The band of the antisymmetric deformation of CH3 bonded to Si (2 modes per cell) at the reacting site after the step SiH3CH3(g) → SiH2CH3* + H* (at neighbouring atoms of two dimers in one row (bare Si and bare Ge)) on clean Si(001)-(2×1) surface (cell covering 2.4 square nanometres) was studied in r2SCAN+rVV10 (remark: the product may have lower forms), where its mean harmonic wavenumber weighted by IR intensity equals 1436 1/cm and its vibrational wavenumber in the harmonic approximation with hydrogen exchanged for deuterium equals 1036 1/cm.

The band of the O-H stretch of OH bonded to Si (one mode per cell) at the reacting site after the step O-HfCl3* + H2O → O-HfCl2(OH)* + HCl (earlier: HfCl4 binds at O-H and loses Cl as HCl) on alpha-cristobalite SiO2 (101) surface carrying 4.9 × 10¹⁴ single silanols/cm² (cell covering 1.6 square nanometres) was studied in r2SCAN+rVV10 (remark: such values missed their lab check in r2SCAN+rVV10; the product may have lower forms), where its harmonic frequency equals 3799 1/cm, its Morse estimate of the anharmonic vibrational wave number equals 3611 1/cm and its vibrational wavenumber in the harmonic approximation with hydrogen exchanged for deuterium equals 2766 1/cm.